Simulation summary

r2SCAN+SOC gives Sc2Zn2Sn (P4/mbm) (remark: doubtful) a DOS within ~0.2 eV of EF of 0.424 states/eV per atom.
r2SCAN predicts that Fe2AsPSe2 (P2_1, no. 4) has a V/N of 15.1 A^3/atom.
MACE-MPA-0 (machine-learned potential) predicts that PtCu2Al2 (P3m1) has a B0 of 124 GPa.
r2SCAN gives Pd3Cu7 (C2/m, no. 12) a theoretical energy band gap of 0.00 eV.
PBEsol predicts that the point defect Sc_In^0 (site 2 of 2) in Sc12TiIn3 (P4/mmm, no. 123) (32-atom cell) has a DOS within ~0.4 eV of EF of 1.440 states/eV per atom.
AM05 predicts that the point defect Sc_Zr in Hf4ZrCu (P4/mmm, no. 123) (1 in 4) has a DOS within ~0.4 eV of EF of 1.064 states/eV per atom.
PET-OMat-S (machine-learned potential) predicts that Ta2Nb2CN3 (Cm, no. 8) has a B0 of 321 GPa.
HSE06 predicts that Ba5SSe4(100) (Immm, no. 71) (4.6 Å film) has a surface energy σ of 0.46 J m⁻².
r2SCAN predicts that the point defect N_i^0 in YSc6GaN8 (Pmm2, no. 25) (32-atom cell, from the pure elements) has a defect formation enthalpy ΔHf of 1.92 eV.
HSE06 predicts that the point defect Ag_Au in BaMgAu2Ga (I-4m2, no. 119) (1 in 10) has a DOS within ~0.4 eV of EF of 0.448 states/eV per atom.
PBEsol gives ZrTiTe3(100) (P2_1/m, no. 11) (13.5 Å film) a surface energy σ of 0.75 J m⁻².
PBEsol gives LaPdSb2(100) (P4/nmm, no. 129) (6.7 Å film) a work function Φ of 3.88 eV.